Calculated properties

Within r2SCAN+rVV10 with HSE06 band edges, P63/mmc Re(10-10) on Pnma GeSe(100) (remark: this method failed a lab check: a barrier's change between two metals on one substrate) is found to have an Ec − EF at the interface of 0.462 eV and an EF − Ev at the interface of 0.870 eV. Within r2SCAN+rVV10 with HSE06 band edges, Cmcm YGe3(010) on Pmn21 Te2SO7(010) (remark: this method failed a lab check: a barrier's change between two metals on one substrate) is found to have an Ec − EF at the interface of 4.10 eV and an EF − Ev at the interface of 0.727 eV. Within r2SCAN+rVV10 with HSE06 band edges, hexagonal Ti3Al(0001)/trigonal Ho2O2Se(0001), lattice match 2 (remark: this method failed a lab check: a barrier's change between two metals on one substrate; 4f levels left out) is found to have an Ec − EF at the interface of 0.553 eV and an EF − Ev at the interface of 2.41 eV. Within r2SCAN+rVV10 with HSE06 band edges, hexagonal AlB2(0001)/tetragonal Si3Ge(112) [diamond structure (110)] (remark: this method failed a lab check: a barrier's change between two metals on one substrate) is found to have an Ec − EF at the interface of 0.356 eV and an EF − Ev at the interface of 0.469 eV. Within r2SCAN+rVV10 with HSE06 band edges, Fm-3m Cu(110) on Ia-3 In2O3(110) (remark: this method failed a lab check: a barrier's change between two metals on one substrate) is found to have an Ec − EF at the interface of -0.185 eV and an EF − Ev at the interface of 2.79 eV. Within r2SCAN+rVV10 with HSE06 band edges, Im-3m Ta(110) on P21/c La2Si2O7(011) (remark: this method failed a lab check: a barrier's change between two metals on one substrate) is found to have an Ec − EF at the interface of 2.54 eV and an EF − Ev at the interface of 4.41 eV. the K–GaAs(110) interface was studied in r2SCAN with HSE06 band edges (remark: this method failed a lab check: a barrier's change between two contacts on one III–V crystal; this method failed a lab check: a barrier's change between two nitrides or other such compounds on Si or Ge), where its Ec − EF at the interface equals 0.568 eV and its EF − Ev at the interface equals 0.657 eV. Ru(0001) on LiGaO2(010) (β-NaFeO2 structure) was studied in r2SCAN+rVV10 with HSE06 band edges, where its Ec − EF at the interface equals 1.65 eV. Within r2SCAN+rVV10 with HSE06 band edges, cubic Mo(110)/orthorhombic YScO3(100) (remark: this method failed a lab check: a barrier's change between two metals on one substrate) is found to have an Ec − EF at the interface of 1.93 eV and an EF − Ev at the interface of 4.37 eV. hexagonal MoC(10-10)/tetragonal ZnGa2Te4(100) was studied in r2SCAN+rVV10 with HSE06 band edges (remark: this method failed a lab check: a barrier's change between two metals on one substrate), where its Ec − EF at the interface equals 1.03 eV and its EF − Ev at the interface equals 0.511 eV. Within r2SCAN+rVV10 with HSE06 band edges, I41/amd Mo2N(001) on I-42d AgAlSe2(101) (remark: this method failed a lab check: a barrier's change between two metals on one substrate) is found to have an Ec − EF at the interface of 0.679 eV and an EF − Ev at the interface of 1.63 eV. Within r2SCAN+rVV10 with HSE06 band edges, hexagonal Re(0001)/orthorhombic PdF4(100) (remark: this method failed a lab check: a barrier's change between two metals on one substrate) is found to have an Ec − EF at the interface of 0.470 eV and an EF − Ev at the interface of 2.49 eV. Within r2SCAN with HSE06 band edges, Ti on CdS(000-1) (remark: this method failed a lab check: a barrier's change between two contacts on one III–V crystal; this method failed a lab check: a barrier's change between two nitrides or other such compounds on Si or Ge) is found to have an Ec − EF at the interface of 0.163 eV and an EF − Ev at the interface of 2.00 eV. In the lab, Ti on CdS shows a Schottky barrier for electrons of 0.84 eV (300 K, n-type; average where reported values spread). Within r2SCAN+rVV10 with HSE06 band edges, hexagonal C(0001)/cubic Rb2PbCl6(111) (remark: this method failed a lab check: a barrier's change between two metals on one substrate) is found to have an Ec − EF at the interface of 0.121 eV and an EF − Ev at the interface of 2.16 eV. Pd(111) on Hf-ended SrHfO3(101) (orthorhombic perovskite structure) was studied in r2SCAN+rVV10 with HSE06 band edges, where its Ec − EF at the interface equals 3.31 eV. hexagonal Mg(10-10)/trigonal La2O2Se(01-11) was studied in r2SCAN+rVV10 with HSE06 band edges (remark: this method failed a lab check: a barrier's change between two metals on one substrate), where its Ec − EF at the interface equals 0.825 eV and its EF − Ev at the interface equals 2.44 eV. hexagonal RhTe(10-11)/cubic CaF2(111) was studied in r2SCAN+rVV10 with HSE06 band edges (remark: this method failed a lab check: a barrier's change between two metals on one substrate), where its Ec − EF at the interface equals 3.80 eV and its EF − Ev at the interface equals 5.69 eV. Within r2SCAN+rVV10 with HSE06 band edges, orthorhombic Co2Si(100)/hexagonal CdS(11-20) (remark: this method failed a lab check: a barrier's change between two metals on one substrate) is found to have an Ec − EF at the interface of 0.117 eV and an EF − Ev at the interface of 2.07 eV. Within r2SCAN with hybrid band edges, the interface between amorphous La2Sr2O5 and 4H-SiC (remark: a learned potential made the glass; this method failed a lab check: barrier for electrons) is found to have a conduction band offset ΔEc (positive if lower in 4H-SiC) of -0.106 eV. Within r2SCAN+rVV10 with HSE06 band edges, cubic FeRh(110)/HfO2(110) [Pca21] (remark: this method failed a lab check: a barrier's change between two metals on one substrate) is found to have an Ec − EF at the interface of 2.41 eV and an EF − Ev at the interface of 3.63 eV. Within r2SCAN with HSE06 band edges, the TiGe2–Ga2AsSb(110) interface (remark: this method failed a lab check: a barrier's change between two contacts on one III–V crystal; this method failed a lab check: a barrier's change between two nitrides or other such compounds on Si or Ge) is found to have an Ec − EF at the interface of 0.0640 eV and an EF − Ev at the interface of 0.348 eV. Within r2SCAN+rVV10 with HSE06 band edges, I41/amd Sn(110) on P21/m ZrS3(001) (remark: this method failed a lab check: a barrier's change between two metals on one substrate) is found to have an Ec − EF at the interface of 0.309 eV and an EF − Ev at the interface of 1.66 eV. Within r2SCAN+rVV10 with HSE06 band edges, rhombohedral Sb(01-15)/monoclinic As2Se3(010) (remark: this method failed a lab check: a barrier's change between two metals on one substrate) is found to have an Ec − EF at the interface of 0.659 eV and an EF − Ev at the interface of 1.31 eV. orthorhombic ZrSi(001)/orthorhombic Sc2S3(001) was studied in r2SCAN+rVV10 with HSE06 band edges (remark: this method failed a lab check: a barrier's change between two metals on one substrate), where its Ec − EF at the interface equals 0.230 eV and its EF − Ev at the interface equals 1.70 eV.